Calculated properties

PdPtGe2S8 [C2/m, #12] by rev-vdW-DF2 -> average volume per atom 19.1 Å^3/atom
Cs2NaLaBr2Cl4 [I4/mmm, #139] by SevenNet-l3i5+D3(BJ) (machine-learned potential) -> average volume per atom 34.8 Å^3/atom
TaVMo2O11 [R3m] by SevenNet-0+D3(BJ) (machine-learned potential) -> average volume per atom 15.0 Å^3/atom
Ir3RuO8 [R-3, #148] by r2SCAN meta-GGA -> average volume per atom 9.7 Å^3/atom
HfTi3Co2Au2 [Cm, #8] by r2SCAN meta-GGA -> average volume per atom 15.8 Å^3/atom
La4Ag2As4SO [Cm] by DFT (PBEsol) -> average volume per atom 23.2 Å^3/atom
TaP2 [P-1, #2] by DFT (PBEsol) -> average volume per atom 15.6 Å^3/atom
Zr4In2N [I41/amd, #141] by r2SCAN meta-GGA -> average volume per atom 19.6 Å^3/atom
In2GaAlS6 [C2/c, #15] by r2SCAN+rVV10 -> average volume per atom 22.4 Å^3/atom
In5P3As2 [C2, #5] by SevenNet-l3i5+D3(BJ) (machine-learned potential) -> average volume per atom 26.8 Å^3/atom
RbReO4 [I41/a, #88] by HSE06 hybrid DFT -> average volume per atom 19.7 Å^3/atom
Ta2Ru [P4/mmm, #123] by MACE-MPA-0 (machine-learned potential) -> average volume per atom 16.7 Å^3/atom
Mg3ZnO4 [Cm, #8] by HSE06 hybrid DFT -> average volume per atom 11.8 Å^3/atom
Ba2AgSn2 [C2/m] by DFT (PBEsol) -> average volume per atom 32.3 Å^3/atom
Lu4Te3O4 [C2/m] by MACE-MPA-0 (machine-learned potential) -> average volume per atom 19.4 Å^3/atom
TaPt [Pmma, #51] by r2SCAN meta-GGA -> average volume per atom 16.2 Å^3/atom
BaO3 [Aea2, #41] by PET-OMat-S (machine-learned potential) -> average volume per atom 17.7 Å^3/atom
RbScF2Cl2 [P4/mmm] by HSE03 -> average volume per atom 23.6 Å^3/atom
TaPt8 [I4/mmm] by EAM (force field) -> average volume per atom 15.4 Å^3/atom
LaIrGa3 [I4mm, #107] by DFT (PBEsol) -> average volume per atom 19.6 Å^3/atom
InGaAlP3 [Cc, #9] by DFT (PBEsol) -> average volume per atom 21.8 Å^3/atom
BaMg2Ti2O7 [Cmm2] by rigid-ion Morse (force field) -> average volume per atom 11.9 Å^3/atom
Hf2AlN MAX phase by DFT (PBEsol) -> average volume per atom 15.4 Å^3/atom
SrPtGe3 [I4mm, #107] by r2SCAN meta-GGA -> average volume per atom 20.6 Å^3/atom
CdTaCu4 [F-43m, #216] by r2SCAN meta-GGA -> average volume per atom 13.7 Å^3/atom
Sr3STeSe [P2/m, #10] by SevenNet-0 (machine-learned potential) -> average volume per atom 32.4 Å^3/atom
InAl4AsP4 [Imm2, #44] by DFT (PBEsol) -> average volume per atom 21.8 Å^3/atom
Cu4Zn2SnPbS8 [Pm, #6] by WC -> average volume per atom 20.0 Å^3/atom
FrRbK2Cl4 [P2/m] by MS1 -> average volume per atom 36.9 Å^3/atom
Y3ZnGa3Ge2 [P-62m, #189] by r2SCAN meta-GGA -> average volume per atom 20.0 Å^3/atom
MnMoPtNi [Pmmm, #47] by PET-OMat-S (machine-learned potential) -> average volume per atom 13.4 Å^3/atom
Sr3CaSn2O8 [Amm2, #38] by rigid-ion Morse (force field) -> average volume per atom 14.7 Å^3/atom